DFT results

Ba2LaGaSe5 in Cmc21 by r²SCAN+rVV10 → n-type DOS effective mass 0.33 m₀, 300 K effective density of conduction-band states N_C 4.8e+18 per cm³, energy difference between the first and second conduction bands 0.47 eV, effective mass (holes) 0.85 m₀, valence-band density-of-states effective mass 1.3 m₀, effective DOS N_v (T = 300 K) 3.8e+19 per cm³
Li3RhH6 in Pnma by r²SCAN with spin–orbit coupling → r²SCAN bandgap including SOC 2.87 eV
Ba1 Ga1 Sr2 in I4/mmm, No. 139 by r²SCAN → formation energy from the elements -0.2 eV per atom
Cs2ZnPo2 in Ibam by r²SCAN shifted to the HSE06 gap with spin–orbit coupling → refractive index n (λ → ∞) 2.43, clamped-ion dielectric permittivity ε(∞) 5.89, refractive index at 589 nm 2.87, long-wavelength Δn 0.195, birefringence Δn at 589 nm 0.353, direct absorption edge (α = 1 μm⁻¹) 1.68 eV
Ir2 Ni1 Ru1 in P4/mmm, No. 123 by r²SCAN → net magnetization 0.2 μ_B/atom
Al4 Ba1 Ir1 in Pmma, No. 51 by r²SCAN → atomic volume 22 Å³/atom
Co1 Fe1 P1 in P-62m, No. 189 by r²SCAN → local magnetic moment on Fe 1.06 μ_B, local magnetic moment on Co 1.18 μ_B
Au1 Bi1 F8 in P21/m, No. 11 by r²SCAN+rVV10 → linear pressure coefficient of E_g -95.4 meV/GPa, theoretical band gap volume deformation potential 3.66 eV, theoretical dE_g^dir/d ln V 3.74 eV, modulus of hydrostatic compression 38.4 GPa
Ga2 Mg2 Y1 in I4/mmm, No. 139 by r²SCAN → theoretical energy band gap 0.0 eV
As2 Pd3 Pt1 in Cmc21, No. 36 by r²SCAN → real part of the dielectric function at 633 nm -2.9, ε_2 at 633 nm 21
Fr2RbAsF6 in Fm-3m by r²SCAN → shortest As–F bond length 2.06 Å, shortest Rb–F bond length 2.69 Å, shortest Fr–F bond length 3.37 Å
CsAgZnSe2 in Cmme by r²SCAN+rVV10 → energy above hull (E_hull) 11 meV atom⁻¹, atomisation energy per atom 3.07 eV per atom, theoretical density 5.45 g/cm^3